{"formula": "a-SiO2/largely crystalline HfO2 stack with a dipole layer of 50% Al/50% W oxide", "xc": "r2SCAN meta-GGA", "remark": "a learned potential made the glass", "threshold shift [V]": 0.095, "added thickness [Å]": 3.168, "energy per cation from its crystalline oxide [eV]": 0.238}
{"formula": "a-SiO2/largely crystalline HfO2 stack with a dipole layer of 75% Al/25% Zr oxide", "xc": "r2SCAN meta-GGA", "remark": "a learned potential made the glass", "threshold shift [V]": 0.137, "added thickness [Å]": 2.119, "energy per cation from its crystalline oxide [eV]": 0.393}
{"formula": "amorphous SiO2/largely crystalline HfO2 with an oxide layer of 75% B and 25% La", "xc": "r2SCAN meta-GGA", "remark": "a learned potential made the glass", "threshold shift [V]": -0.348, "added thickness [Å]": 2.352, "energy per cation from its crystalline oxide [eV]": -0.151}
{"formula": "a-SiO2/largely crystalline HfO2 stack with a dipole layer of 50% Ti/50% U oxide", "xc": "r2SCAN meta-GGA", "remark": "a learned potential made the glass", "threshold shift [V]": -0.193, "added thickness [Å]": 3.311, "energy per cation from its crystalline oxide [eV]": 0.213}
{"formula": "a-SiO2/largely crystalline HfO2 stack with a dipole layer of 50% Dy/50% Li oxide", "xc": "r2SCAN meta-GGA", "remark": "a learned potential made the glass", "threshold shift [V]": -0.614, "added thickness [Å]": 1.710, "energy per cation from its crystalline oxide [eV]": -0.390}
{"formula": "a-SiO2/largely crystalline HfO2 stack with a dipole layer of 50% Ce/50% In oxide", "xc": "r2SCAN meta-GGA", "remark": "a learned potential made the glass", "threshold shift [V]": -0.339, "added thickness [Å]": 2.677, "energy per cation from its crystalline oxide [eV]": 0.517}
{"formula": "a-SiO2/largely crystalline HfO2 stack with a dipole layer of 75% V/25% Sc oxide", "xc": "r2SCAN meta-GGA", "remark": "a learned potential made the glass", "threshold shift [V]": -0.127, "added thickness [Å]": 3.277, "energy per cation from its crystalline oxide [eV]": -0.112}
{"formula": "amorphous SiO2/largely crystalline HfO2 with an oxide layer of Ti, at 3.6×10¹⁴ cations/cm²", "xc": "r2SCAN meta-GGA", "remark": "a learned potential made the glass; this method failed its lab check", "threshold shift [V]": -0.083, "added thickness [Å]": 1.296, "energy per cation from its crystalline oxide [eV]": 0.140}
{"formula": "a-SiO2/largely crystalline HfO2 stack with a dipole layer of 75% Ba/25% Lu oxide", "xc": "r2SCAN meta-GGA", "remark": "a learned potential made the glass", "threshold shift [V]": -1.091, "added thickness [Å]": 2.914, "energy per cation from its crystalline oxide [eV]": -1.173}
{"formula": "a-SiO2/largely crystalline HfO2 stack with a dipole layer of 50% Nb/50% Tb oxide", "xc": "r2SCAN meta-GGA", "remark": "a learned potential made the glass", "threshold shift [V]": -0.138, "added thickness [Å]": 2.985, "energy per cation from its crystalline oxide [eV]": -0.126}
{"formula": "amorphous SiO2/largely crystalline HfO2 with an oxide layer of 50% Be and 50% Nb", "xc": "r2SCAN meta-GGA", "remark": "a learned potential made the glass", "threshold shift [V]": -0.103, "added thickness [Å]": 2.241, "energy per cation from its crystalline oxide [eV]": 0.267}
{"formula": "a-SiO2/largely crystalline HfO2 stack with a dipole layer of 50% Al/50% Eu oxide", "xc": "r2SCAN meta-GGA", "remark": "a learned potential made the glass", "threshold shift [V]": -0.202, "added thickness [Å]": 2.307, "energy per cation from its crystalline oxide [eV]": 0.016}
{"formula": "a-SiO2/largely crystalline HfO2 stack with a dipole layer of 75% Nb/25% Th oxide", "xc": "r2SCAN meta-GGA", "remark": "a learned potential made the glass", "threshold shift [V]": -0.131, "added thickness [Å]": 3.297, "energy per cation from its crystalline oxide [eV]": 0.071}
{"formula": "a-SiO2/largely crystalline HfO2 stack with a dipole layer of 75% Ge/25% Th oxide", "xc": "r2SCAN meta-GGA", "remark": "a learned potential made the glass", "threshold shift [V]": -0.106, "added thickness [Å]": 2.785, "energy per cation from its crystalline oxide [eV]": 0.332}
{"formula": "a-SiO2/largely crystalline HfO2 stack with a dipole layer of 75% Ti/25% Mo oxide", "xc": "r2SCAN meta-GGA", "remark": "a learned potential made the glass", "threshold shift [V]": -0.128, "added thickness [Å]": 2.980, "energy per cation from its crystalline oxide [eV]": 0.109}
{"formula": "a-SiO2/largely crystalline HfO2 stack with a dipole layer of 50% Cs/50% Sc oxide", "xc": "r2SCAN meta-GGA", "remark": "a learned potential made the glass", "threshold shift [V]": -1.004, "added thickness [Å]": 3.021, "energy per cation from its crystalline oxide [eV]": -0.905}